| Crystal | Symmetry | System | experiment | Theory | Remark | Static k value |
|---|---|---|---|---|---|---|
| Ga6PAs5 | C2 | - | - | DFT (PBEsol) | doubtful | 15.4 |
| K2TaNbO6 | Cm | - | KTa0.50Nb0.50O3 (alloy): static permittivity = 290 (at 12.5 GHz, 350 nm film on R-plane sapphire, resonant cavity) | r2SCAN meta-GGA | - | 74.2 |
| GaBN2 | P3m1 | biaxial ε_∥ = -2%, (0001) plane | - | DFT (PBEsol) | - | 9.8 |
| Sr3Sc2O6 | I4/mmm | - | - | SG4 | - | 28.8 |
| hexagonal LiO | - | - | - | DFT (PBEsol) | - | 9.0 |
| NaIn2I3 | Immm | - | - | DFT (PBEsol) | - | 17.2 |
| half-Heusler ZrNiSn | - | - | - | DFT (PBEsol) | doubtful | 26.7 |
| NaH6PO6 | P2_12_12_1 | at p = 7.5 GPa | - | r2SCAN meta-GGA | - | 5.8 |
| Yb4Bi2O | I4/mmm | - | - | DFT (PBEsol) | doubtful | 38.3 |
| Cs2MgGeS4 | I-42m | - | - | DFT (PBEsol) | - | 7.6 |
| SiO2 | Ia-3d | - | SiO2 (amorphous): static permittivity = 3.9 (298 K) | DFT (PBEsol) | - | 3.6 |
| CsUO3Br | P2_1/m | +3% [010] uniaxial strain, lateral dimensions fixed | - | DFT (PBEsol) | - | 11.5 |
| Li2PbF6 | R3 | - | - | DFT (PBEsol) | - | 6.9 |
| CaCd2S3 | C2/m | - | - | DFT (PBEsol) | - | 22.8 |
| KRhSe2 | R-3m | - | - | DFT (PBEsol) | doubtful | 14.7 |
| BeZnSeTe | Pmm2 | biaxial ε_∥ = -3%, (010) plane | - | DFT (PBEsol) | doubtful | 9.8 |
| BaSi4O9 | C2 | - | - | DFT (PBEsol) | - | 10.8 |
| BaAlGeH | P3m1 | - | - | DFT (PBEsol) | doubtful | 20.4 |
| 2H-CuGaO2 | - | - | - | DFT (PBEsol) | - | 10.4 |
| NaC9H7O7 | P-1 | - | - | r²SCAN+D3(BJ) | - | 4.4 |
| UBi2O6 | P-3m1 | +1.5% biaxial (0001) strain at constant perpendicular cell length | - | r2SCAN meta-GGA | - | 58.9 |
| ZnHfO3 | R3c | - | - | DFT (PBEsol) | - | 28.0 |
| wurtzite LiBr | P6_3mc | at p = 3 GPa | LiBr (Fm-3m) at ambient pressure: static permittivity = 13.295 (300 K) | DFT (PBEsol) | - | 4.4 |
| SrPb2Te3 | Immm | - | - | DFT (PBEsol) | - | 61.9 |